Calculated properties

Calculations on Sr2Ir2Zn3Cd (Pm) with PBEsol yield a longitudinal wave velocity of the polycrystalline aggregate of 3.369 km s⁻¹, an aggregate shear-wave velocity VS of 1.626 km s⁻¹ and an elastic Debye temperature θD of 192.3 K.

With HSE06, we obtain for TaMoNiAl (F-43m) a longitudinal wave velocity of the polycrystalline aggregate of 5.618 km s⁻¹, an aggregate shear-wave velocity VS of 3.018 km s⁻¹ and an elastic Debye temperature θD of 410.5 K.

Calculations on InGa2AlP3Sb (Cm) with PBEsol yield a longitudinal wave velocity of the polycrystalline aggregate of 5.233 km s⁻¹, an aggregate shear-wave velocity VS of 2.938 km s⁻¹ and an elastic Debye temperature θD of 340.3 K.

Calculations on Ga4Bi3Sb (P-43m) with r2SCAN yield a longitudinal wave velocity of the polycrystalline aggregate of 3.419 km s⁻¹, an aggregate shear-wave velocity VS of 1.955 km s⁻¹ and an elastic Debye temperature θD of 205.4 K.

With PBEsol, we obtain for Ca4Mg2SSe5 (C2/m) a longitudinal wave velocity of the polycrystalline aggregate of 5.255 km s⁻¹, an aggregate shear-wave velocity VS of 3.091 km s⁻¹ and an elastic Debye temperature θD of 357.6 K.

Calculations on Mg6NbV2Pb3 (C2/m) with PBEsol yield a longitudinal wave velocity of the polycrystalline aggregate of 4.126 km s⁻¹, an aggregate shear-wave velocity VS of 2.361 km s⁻¹ and an elastic Debye temperature θD of 287.8 K.

With EAM (force field), we obtain for Zr3Pt (Pm-3n) a longitudinal wave velocity of the polycrystalline aggregate of 3.895 km s⁻¹, an aggregate shear-wave velocity VS of 1.397 km s⁻¹ and an elastic Debye temperature θD of 169.8 K.

Calculations on Ti6PdIn (Pm-3) with PBEsol yield a longitudinal wave velocity of the polycrystalline aggregate of 5.595 km s⁻¹, an aggregate shear-wave velocity VS of 2.845 km s⁻¹ and an elastic Debye temperature θD of 373.9 K.

With r2SCAN, we obtain for L12 Pd3Sn a longitudinal wave velocity of the polycrystalline aggregate of 4.706 km s⁻¹, an aggregate shear-wave velocity VS of 2.337 km s⁻¹ and an elastic Debye temperature θD of 309.2 K.

With PBEsol, we obtain for Ca2HfZrSb3P (Pm) a longitudinal wave velocity of the polycrystalline aggregate of 4.265 km s⁻¹, an aggregate shear-wave velocity VS of 2.376 km s⁻¹ and an elastic Debye temperature θD of 268.5 K.

With PBEsol, we obtain for LaAgAlIn (F-43m) a longitudinal wave velocity of the polycrystalline aggregate of 3.530 km s⁻¹, an aggregate shear-wave velocity VS of 1.514 km s⁻¹ and an elastic Debye temperature θD of 180.5 K.

With MACE-MPA-0 (machine-learned potential), we obtain for ZrRuNiZn (F-43m) a longitudinal wave velocity of the polycrystalline aggregate of 5.036 km s⁻¹, an aggregate shear-wave velocity VS of 2.269 km s⁻¹ and an elastic Debye temperature θD of 308.7 K.

With GFN1-xTB (tight binding), we obtain for B3N2P (C222) a longitudinal wave velocity of the polycrystalline aggregate of 13.29 km s⁻¹, an aggregate shear-wave velocity VS of 8.320 km s⁻¹ and an elastic Debye temperature θD of 1374 K.

With PBEsol, we obtain for Na3BiSb2Te6 (C2/m) (remark: doubtful: it relaxed to a cell whose proportions differ from the given one's by over 8%) a longitudinal wave velocity of the polycrystalline aggregate of 3.069 km s⁻¹, an aggregate shear-wave velocity VS of 1.742 km s⁻¹ and an elastic Debye temperature θD of 183.0 K.

With PBEsol, we obtain for MoRu3Al2 (Cmmm) a longitudinal wave velocity of the polycrystalline aggregate of 6.653 km s⁻¹, an aggregate shear-wave velocity VS of 3.593 km s⁻¹ and an elastic Debye temperature θD of 499.6 K.

Calculations on Ta2CrTiMn2 (C2/m) with PBEsol yield a longitudinal wave velocity of the polycrystalline aggregate of 5.383 km s⁻¹, an aggregate shear-wave velocity VS of 2.622 km s⁻¹ and an elastic Debye temperature θD of 365.8 K.

With PBEsol, we obtain for La4SeS3F4 (Fmm2) a longitudinal wave velocity of the polycrystalline aggregate of 5.143 km s⁻¹, an aggregate shear-wave velocity VS of 2.746 km s⁻¹ and an elastic Debye temperature θD of 338.7 K.

With PBEsol, we obtain for Ti4As4Te3Se (C2) (remark: doubtful: it relaxed to a cell whose proportions differ from the given one's by over 8%) a longitudinal wave velocity of the polycrystalline aggregate of 5.394 km s⁻¹, an aggregate shear-wave velocity VS of 3.309 km s⁻¹ and an elastic Debye temperature θD of 407.4 K.

With PET-OMAD-S (machine-learned potential), we obtain for NbVW2 (F-43m) a longitudinal wave velocity of the polycrystalline aggregate of 4.767 km s⁻¹, an aggregate shear-wave velocity VS of 2.205 km s⁻¹ and an elastic Debye temperature θD of 296.7 K.

With PBEsol, we obtain for HfZr3O8 (Pm) a longitudinal wave velocity of the polycrystalline aggregate of 6.873 km s⁻¹, an aggregate shear-wave velocity VS of 3.534 km s⁻¹ and an elastic Debye temperature θD of 548.7 K.

Calculations on SnSiGe4N8 (Pm) with PBEsol yield a longitudinal wave velocity of the polycrystalline aggregate of 6.677 km s⁻¹, an aggregate shear-wave velocity VS of 3.640 km s⁻¹ and an elastic Debye temperature θD of 519.7 K.

Calculations on Ga2AlP2As (Cm) with PBEsol yield a longitudinal wave velocity of the polycrystalline aggregate of 5.997 km s⁻¹, an aggregate shear-wave velocity VS of 3.449 km s⁻¹ and an elastic Debye temperature θD of 413.1 K.

With HISS, we obtain for Au3NbSe2STe (Cm) a longitudinal wave velocity of the polycrystalline aggregate of 2.800 km s⁻¹, an aggregate shear-wave velocity VS of 1.595 km s⁻¹ and an elastic Debye temperature θD of 173.5 K.

Calculations on Ra2CdSeO6 (Fm-3m) with PET-MAD-S 1.6 (machine-learned potential) yield a longitudinal wave velocity of the polycrystalline aggregate of 4.771 km s⁻¹, an aggregate shear-wave velocity VS of 2.734 km s⁻¹ and an elastic Debye temperature θD of 372.4 K.